Computed values

LiTiZnGa [Pmmm] (at the lattice parameters of MgTiZnGa) was studied in r2SCAN meta-GGA, where its λ_ep equals 0.329 and its electronic mean free path at T = 300 K equals 6.520 nm. GaAlN2 [P3m1] was studied in GW (G0W0 from PBE), where its computed band gap equals 4.31 eV. Na2MnSnI6 [R3] was studied in DFT (PBEsol), where its magnetization M equals 0.50 μB/atom. TaWS3Se [P3m1] was studied in revTPSS (remark: doubtful: it includes the strain energy of another functional's geometry), where its enthalpy of formation equals -0.85 eV/atom.